LDA+U run on H2CrO2 in Cmc21, two-dimensional crystal, layer number N = 1 (remark: not the ground state) finished: electron affinity χ = 2.26 eV
PBEsol run on ordered W0.5Mo0.5PAs in Cm, neutral arsenic-on-tungsten antisite defect, 36-atom simulation cell finished: average DOS within approximately ±0.4 eV of the Fermi level = 0.271 states/eV per atom